Calculated properties

PBEsol+D3(BJ) predicts that MgAg2SnTe4 (No. 42) (remark: doubtful: it includes the strain energy of another functional's geometry) has an energy relative to the I-4 ordering of 4.615 meV per atom.
SevenNet-0 (machine-learned potential) predicts that BeCu2GeS4 (No. 42) has an energy relative to the I-4 ordering of 11.20 meV per atom.
r²SCAN predicts that Ag2MnGaSe4 (No. 42) (remark: doubtful: it includes the strain energy of another functional's geometry) has an energy relative to the I-4 ordering of 9.913 meV per atom.
r²SCAN gives NaAgIn2Se4 (Fmm2) (remark: doubtful: it includes the strain energy of another functional's geometry) an energy relative to the I-4 ordering of 13.91 meV per atom.
rSCAN predicts that CaMgPb2P4 (No. 40) (remark: doubtful: it includes the strain energy of another functional's geometry) has an energy relative to the I-4 ordering of 53.28 meV per atom.
GGA-PBEsol gives ordered Mg0.5Zn0.5SnAs2 (No. 42) an energy relative to the I-4 ordering of 7.262 meV per atom.
SCAN+rVV10 predicts that Cu2ZnGeTe4 (No. 42) (remark: doubtful: it includes the strain energy of another functional's geometry) has an energy relative to the I-4 ordering of 2.346 meV per atom.
AM05 predicts that AgLiIn2Te4 (P1) (remark: doubtful: it includes the strain energy of another functional's geometry) has an energy relative to the I-4 ordering of 32.40 meV per atom.
sX-LDA gives MgAg2GeSe4 (No. 1) (remark: doubtful: it includes the strain energy of another functional's geometry) an energy relative to the I-4 ordering of 25.68 meV per atom.
Stillinger-Weber (force field) predicts that ordered ZnSe0.25S0.25Te0.5 (No. 39) has an energy relative to the I-4 ordering of 1.328 meV per atom.
optB88-vdW predicts that LiAgIn2Se4 (No. 40) (remark: doubtful: it includes the strain energy of another functional's geometry) has an energy relative to the I-4 ordering of 43.03 meV per atom.
LDA predicts that CuHg2GaSe4 (No. 42) (remark: doubtful: it includes the strain energy of another functional's geometry) has an energy relative to the I-4 ordering of 14.23 meV per atom.
r²SCAN+D3(BJ) predicts that ordered Al2SiSe0.5S0.5 (No. 1) (remark: doubtful: it includes the strain energy of another functional's geometry) has an energy relative to the I-4 ordering of 44.18 meV per atom.
r²SCAN0 gives Cu2InBSe4 (No. 40) (remark: doubtful: it includes the strain energy of another functional's geometry) an energy relative to the I-4 ordering of 41.45 meV per atom.
revPBE0 predicts that Hg2SnSiAs4 (Ama2) (remark: doubtful: it includes the strain energy of another functional's geometry) has an energy relative to the I-4 ordering of 100.7 meV per atom.
r²SCAN predicts that Li2ZnGeS4 (Fmm2) (remark: doubtful: it includes the strain energy of another functional's geometry) has an energy relative to the I-4 ordering of 20.22 meV per atom.
HSE12 gives AgCuZnSnSe4 (No. 1) (remark: doubtful: it includes the strain energy of another functional's geometry) an energy relative to the I-4 ordering of -5.800 meV per atom.
vdW-DF-cx predicts that MgCuAgI4 (Aem2) (remark: doubtful: it includes the strain energy of another functional's geometry) has an energy relative to the I-4 ordering of 1.265 meV per atom.
GAM predicts that ordered Hg0.5Zn0.5SnSb2 (No. 39) (remark: doubtful: it includes the strain energy of another functional's geometry) has an energy relative to the I-4 ordering of 14.31 meV per atom.
HSE gives ordered Cd2Se0.5S0.5Po (No. 42) an energy relative to the I-4 ordering of 20.39 meV per atom.
LDA gives ordered CuSn0.5Si0.5P2 (No. 40) (remark: doubtful: it includes the strain energy of another functional's geometry) an energy relative to the I-4 ordering of 9.645 meV per atom.
ωB97X gives BeAg2SiS4 (P1) (remark: doubtful: it includes the strain energy of another functional's geometry) an energy relative to the I-4 ordering of 39.88 meV per atom.
r²SCAN gives CuAgGa2Se4 (No. 42) an energy relative to the I-4 ordering of 21.26 meV per atom.
PET-MAD-S 1.6 (machine-learned potential) predicts that BeZnSi2P4 (No. 42) has an energy relative to the I-4 ordering of 17.29 meV per atom.
HSE gives Ag2CuInS4 (Ama2) (remark: doubtful: it includes the strain energy of another functional's geometry) an energy relative to the I-4 ordering of 11.12 meV per atom.
r²SCAN gives ordered HgGe0.5Si0.5As2 (No. 1) (remark: doubtful: it includes the strain energy of another functional's geometry) an energy relative to the I-4 ordering of 85.95 meV per atom.
LDA gives Cu2CdSnSe4 (Aem2) (remark: doubtful: it includes the strain energy of another functional's geometry) an energy relative to the I-4 ordering of 57.19 meV per atom.
GGA-PBEsol gives BeHgPbSe4 (Aem2) an energy relative to the I-4 ordering of 26.59 meV per atom.
HSE gives Li2BeSiTe4 (P1) (remark: doubtful: it includes the strain energy of another functional's geometry) an energy relative to the I-4 ordering of 114.3 meV per atom.
mBEEF gives AgCuHgGeSe4 (No. 40) (remark: doubtful: it includes the strain energy of another functional's geometry) an energy relative to the I-4 ordering of 79.70 meV per atom.
WC predicts that BeZnGe2N4 (Ama2) (remark: doubtful: it includes the strain energy of another functional's geometry) has an energy relative to the I-4 ordering of 65.66 meV per atom.
LDA predicts that ordered AgCl0.5I0.25Br0.25 (No. 40) (remark: doubtful: it includes the strain energy of another functional's geometry) has an energy relative to the I-4 ordering of 8.884 meV per atom.